PET-MAD-S 1.6 (machine-learned potential) gives ordered K0.5Rb1.5GeAs2 (space group Cm) a bulk modulus K of 21 GPa.

PBEsol predicts that MgSeO4 (space group I-4) has a bulk modulus K of 12 GPa.

MACE-MPA-0 (machine-learned potential) predicts that VMn2 (space group I4/mmm) has a bulk modulus K of 186 GPa.

HSE06 predicts that Co2Al2Ge (space group P-3m1) has a bulk modulus K of 171 GPa.

HSE06 gives MnCoNiMg (space group F-43m) (remark: doubtful) a bulk modulus K of 66 GPa.

PBEsol gives ZnAsS (space group Pmn21) a bulk modulus K of 73 GPa.

SevenNet-0 (machine-learned potential) predicts that Cs2K2ZnAs2 (space group R-3m) has a bulk modulus K of 12 GPa.

SevenNet-0 (machine-learned potential) predicts that Cu8Ge (space group I4/mmm) has a bulk modulus K of 133 GPa.

PBEsol predicts that PbGe4 (space group R3m) has a bulk modulus K of 54 GPa.

PET-OMAD-S (machine-learned potential) predicts that TaW2Ru (space group Pm) has a bulk modulus K of 274 GPa.

PET-MAD-S 1.6 (machine-learned potential) gives NaRa2O6Br (space group Fm-3m) a bulk modulus K of 77 GPa.

PBEsol gives W4VRu (space group P4/mmm) a bulk modulus K of 296 GPa.

r2SCAN predicts that Gd2MnNi2 (space group Immm) has a bulk modulus K of 80 GPa.

PBEsol predicts that CsRbTe (space group F-43m) has a bulk modulus K of 12 GPa.

PBEsol predicts that YInN2 (space group I-42d) has a bulk modulus K of 125 GPa.

PET-OMAD-S (machine-learned potential) predicts that ordered ZnSe0.375Te0.625 (space group P3m1) has a bulk modulus K of 53 GPa.